Al substitution for Ru at the coincidence-lattice interface between RuAl(110) and O-terminated α-quartz SiO<sub>2</sub>(0001), one antisite atom per 1.26 nm², 10:6 coincidence of surface cells, 0° rotation, SiO<sub>2</sub> strained by 1.1% and -1%; PBEsol (remark: the same calculation in r2SCAN missed its lab check; an idealized interface, with no sites tried inside the SiO2; the partner has distorted; the interface was relaxed in a higher electronic state; the conductor would break within itself first; the fracture surfaces are metastable; the bare oxygen-rich face may have a lower form); Rice–Wang ΔW<sub>sep</sub> per antisite atom, antisite on the RuAl fracture surface (negative = embrittling): 0.33 eV
reconstructed bare β-Si<sub>3</sub>N<sub>4</sub>(0001), one impact of a neutral 25 eV Br atom, incident along the normal, aimed at a point 0.1 Å from the highest Si atom, on a line that passes 0.10 Å from Si 0.6 Å below the top and 1.66 Å from N at the top, slab at 0 K, at the moment of the greatest force on the projectile; r2SCAN molecular dynamics (remark: one trajectory, not a mean); force experienced by the projectile: 42.2 eV/Å; r<sub>NN</sub>(projectile–Si): 1.61 angstrom; depth z of the projectile (z = 0 at the topmost host atom, z > 0 below): -0.95 angstrom; projectile kinetic energy: 11.60 eV
wurtzite GaN (P6<sub>3</sub>mc, hexagonal), pair made of a P-for-N substitution and the Ga self-interstitial, net magnetization 0 μB (q = +3), 1 μB (q = +2), metastable geometry for q = +2; r²SCAN (remark: one charge is never the lowest (negative U); from an extrapolated curve; such values missed their lab check); Franck–Condon shift d<sub>FC</sub> in charge state +2, from the geometry of charge state +3: 0.54 eV; Huang–Rhys factor for lattice relaxation after the charge-state change +3 → +2, evaluated in charge state +2: 14
reaction CoCp(CO)2* → Co(CO)2* + (Cp)* on Co/Si-terminated CoSi(100) precovered with 14.1 Si per nm², periodic surface cell of 1.56 square nanometres; r2SCAN+rVV10//rev-vdW-DF2 (remark: the same calculation in rev-vdW-DF2 missed its lab check on clean surfaces' barriers; the surface itself rearranges; the barrier may be too high, as the path starts above the reactants' lowest state; DFT didn't follow the whole path; the slab's lower magnetic state isn't used); forward activation barrier from the adsorbed reactant: 0.62 eV
gas-phase protolysis Ir(CH2CHCHCH2)Cp + N2H4 → Ir(CH2CHCHCH2)(NH2NH) + CpH; PW6B95-D3(BJ)//ωB97X-D3(BJ) (remark: the same calculation in ωB97M-V missed its lab check on activation energies; the saddle lies below the separated products); enthalpy of the singlet transition state relative to the separated reactants at 298 K: 145.7 kJ mol⁻¹
insertion MoO<sub>2</sub>Br<sub>2</sub>(g) + SiHCl(g) → MoO<sub>2</sub>(SiHBrCl)Br(g); ωB97M-V//ωB97X-D3(BJ); Eckart tunneling correction factor for the highest transition state at 100 °C: 1; Eckart tunneling correction factor for the highest transition state at 200 °C: 1; Eckart tunneling correction factor for the highest transition state at 300 °C: 1; Eckart tunneling correction factor for the highest transition state at 400 °C: 1
pristine β-Ga<sub>2</sub>O<sub>3</sub>(010), surface Ga atom (bonded to 5 O; 1.7 Å below the adsorbate-free surface's top heavy atom) beside intact adsorbed HfCl4, surface coverage 0.73 nm⁻²; r2SCAN ΔSCF on r2SCAN+rVV10 geometries (remark: its lab check passed, but had no case like this; the surface is metastable, as it has a lower form; at best metastable, as a reacted form is lower; a bond of the surface opens); ΔBE(Ga 2p3/2) vs. the substrate peak: 0.40 eV; initial-state contribution to the substrate-referenced gallium 2p3/2 binding-energy shift: 0.45 eV; final-state component of the Ga 2p3/2 CLS (referenced to the substrate line): -0.05 eV
gas-phase insertion MoHCp(CO)3 + SiH2 → Mo(SiH3)Cp(CO)3; PBE0-D3(BJ)//ωB97X-D3(BJ) (remark: the same calculation in ωB97M-V missed its lab check on transition metals' reaction enthalpies); reaction enthalpy ΔH<sub>r</sub> (298 K): -286.6 kJ mol⁻¹
CdSe (F-43m), in shear on (111) along [1-10], other stresses relaxed; r²SCAN; change in volume when sheared to 21% strain: -2.2 %; change in volume when sheared to 24.5% strain: -3.0 %; change in volume when sheared to 28% strain: -4.1 %; change in volume when sheared to 31.5% strain: -5.2 %; change in volume when sheared to 35% strain: -6.4 %; change in volume when sheared to 36.8% strain: -7.0 %
diffusion of the pair of substitutional Sn and a vacancy on Si sites along the (114)[1-10] symmetric tilt grain boundary in C11b MoSi2; r²SCAN (remark: not checked against measurements; may be too low, as the bulk's cell is small); point-defect segregation energy from bulk MoSi<sub>2</sub> (negative if exothermic): -3.91 eV
gas-phase dissociation SnCl<sub>3</sub>(hfac) → SnCl<sub>3</sub> + hfac, hfac: hexafluoroacetylacetonato; PBE0-D3(BJ)//ωB97X-D3(BJ) (remark: not checked against measurements); bond dissociation energy D_0: 2.91 eV
ZnTe (F-43m), interstitial Pd; DD-RSH-CAM (remark: a lower state may be missing; spin-orbit coupling matters here, and is left out; less sure for a partly filled d or f shell; this method missed its lab check); trap level E<sub>t</sub> − E<sub>v</sub> (+/0): 0.44 eV; trap depth E<sub>c</sub> − E<sub>t</sub> (+/0): 2.37 eV
shorted MIM structure with ruthenium-terminated RuAl(001) plates and a (001)-oriented P4mm PbTiO<sub>3</sub> insulator, N = 16 cation planes, terminations TiO<sub>2</sub> (bottom) and PbO (top), RuAl electrodes, CsCl structure, in-plane lattice set by the film, sharp interfaces, single domain, P toward the top interface, planes indexed from the interface that P points away from; r2SCAN+rVV10 (remark: not checked against measurements; the electrode is strained by up to 8.0%); cation ⟨q<sub>Bader</sub>⟩ in cation layer 7: 2.29 e; cation ⟨q<sub>Bader</sub>⟩ in cation layer 8: 1.43 e; cation ⟨q<sub>Bader</sub>⟩ in cation layer 9: 2.29 e; cation ⟨q<sub>Bader</sub>⟩ in cation layer 10: 1.43 e; cation ⟨q<sub>Bader</sub>⟩ in cation layer 11: 2.29 e; cation ⟨q<sub>Bader</sub>⟩ in cation layer 12: 1.43 e
a-In–Ga–Zn–O with cation ratio In:Ga:Zn = 2:3:1, Ga atom (bonded to 4 O; 2.34 Å from the defect) at interstitial H (charge +1; as a hydroxyl; nearest metals Ga at 2.3 Å, In at 2.6 Å, In at 2.7 Å, In at 2.9 Å and In at 2.9 Å); LAK on r2SCAN geometries (remark: such values missed their lab check; a learned potential made the glass); ⁷¹Ga C_Q: 18.9 MHz
oxygen vacancy near the HfSiO<sub>4</sub>/Si(001) interface, 0.8 Å into the amorphous HfSiO4 from interface 1, the upper (001) face of Si against HfSiO4, at a site bonded to 2 Si, Fermi level at the VBM of Si, against O2 molecules; HISS (remark: one site in one model; a nearby site is lower; a lower state of another sort isn't counted; a lower structure may be missing; not checked against measurements); E^f (q = +2): 5.88 eV
bare monoclinic HfO2(001), surface Hf atom (bonded to 4 O, and to F of the adsorbate; 0.6 Å below the adsorbate-free surface's top heavy atom) beside reacted MoF6 (split into F4Mo (on Hf and O) and 2 × F (on Hf)), coverage 0.95 per nm²; r2SCAN on r2SCAN+rVV10 geometries (remark: the surface is metastable, as it has a lower form; other products may be lower); ground-state partial charge on Hf from Bader analysis: 2.60 e; atoms-in-molecules (AIM) charge on Hf with the core vacancy present and its charge counted: 2.79 e